DFT results

amorphous mixed oxide of indium, gallium and zinc in the atomic proportions 2:1:1, Zn atom (bonded to 4 O; 3.64 Å from the defect) at an O vacancy (charge +2; the missing O was bonded to 3 In and 1 Zn; nearest metals Zn at 2.1 Å, In at 2.2 Å, In at 2.8 Å, In at 2.9 Å and Ga at 3.1 Å) by r2SCAN meta-GGA (remark: such values missed their lab check; a learned potential made the glass; includes a lasting rearrangement of the glass; the sign means little, as η is near 1) => ⁶⁷Zn quadrupole coupling constant (C_Q) -22.6 MHz, η (EFG) 0.97
amorphous mixed oxide of indium, gallium and zinc in the atomic proportions 1:1:2, Zn atom (neighbours O at 1.94, 1.98 and 2.12 Å; H at 1.66 Å; nearest metal Zn at 2.89 Å; 1.66 Å from the defect) at an O vacancy holding one H (charge +1; as H on metal; the missing O was bonded to 1 Ga and 2 Zn; nearest metals Zn at 1.7 Å, Zn at 1.8 Å, Ga at 2.6 Å, Zn at 3.1 Å and Ga at 3.2 Å) by LAK on r2SCAN geometries (remark: such values missed their lab check; a learned potential made the glass) => ⁶⁷Zn quadrupole coupling constant (C_Q) 19.9 MHz, η (EFG) 0.67
amorphous mixed oxide of indium, gallium and zinc in the atomic proportions 2:2:1, Zn atom (bonded to 4 O; 3.81 Å from the defect) at interstitial H (charge -1; as a hydroxyl; nearest metals Zn at 2.6 Å, In at 2.7 Å, In at 2.8 Å, In at 3.0 Å and Ga at 3.2 Å) by LAK on r2SCAN geometries (remark: such values missed their lab check; a learned potential made the glass; metals trap two of the electrons, and in HSE06 such forms are almost never as stable as charge +1; includes a lasting rearrangement of the glass; the sign means little, as η is near 1) => ⁶⁷Zn quadrupole coupling constant (C_Q) 10.2 MHz
amorphous mixed oxide of indium, gallium and zinc in the atomic proportions 2:3:1, Zn atom (bonded to 4 O at 1.93 to 2.05 Å), defect-free, melt-quenched sample 2 by HSE06 on r2SCAN geometries (remark: such values missed their lab check; a learned potential made the glass) => ⁶⁷Zn quadrupole coupling constant (C_Q) 22.9 MHz
InGaZnO₄ (amorphous, low density, 5.53 g/cm³), Zn atom (bonded to 4 O; 3.15 Å from the defect) at an O vacancy holding one H (charge +1; as H on metal; the missing O was bonded to 1 Ga and 2 Zn; nearest metals Ga at 1.7 Å, Zn at 2.0 Å, Ga at 3.0 Å, Zn at 3.1 Å and Ga at 3.7 Å) by r2SCAN meta-GGA (remark: such values missed their lab check; a learned potential made the glass) => ⁶⁷Zn quadrupole coupling constant (C_Q) 33.6 MHz, η (EFG) 0.67
a-In-Zn-O (cation ratio In:Zn = 2:1), Zn atom (bonded to 4 O at 1.95 to 2.05 Å) (the higher in coupling of 2 such), defect-free, melt-quenched sample 1 by r2SCAN with semicore states (remark: such values missed their lab check; a learned potential made the glass) => ⁶⁷Zn quadrupole coupling constant (C_Q) 20.2 MHz
a-In-Zn-O (cation ratio In:Zn = 1:5), Zn atom (bonded to 4 O; to 5 O without the defect; 3.83 Å from the defect) at an O vacancy holding one H (charge +1; as H on metal; the missing O was bonded to 1 In and 4 Zn; nearest metals Zn at 1.8 Å, Zn at 2.2 Å, In at 2.2 Å, Zn at 2.6 Å and Zn at 2.7 Å) by LAK on r2SCAN geometries (remark: such values missed their lab check; a learned potential made the glass) => ⁶⁷Zn quadrupole coupling constant (C_Q) -18.7 MHz
a-In-Zn-O (cation ratio In:Zn = 1:1), Zn atom (with a share of the trapped electrons; neighbours O at 1.90, 1.94 and 1.97 Å; nearest metal Zn at 3.04 Å; 2.55 Å from the defect) at an O vacancy (charge 0; the missing O was bonded to 3 In and 1 Zn; nearest metals In at 2.0 Å, In at 2.4 Å, Zn at 2.6 Å, In at 2.8 Å and Zn at 3.4 Å) by HSE06 on r2SCAN geometries (remark: such values missed their lab check; a learned potential made the glass) => ⁶⁷Zn quadrupole coupling constant (C_Q) 45.2 MHz, η (EFG) 0.36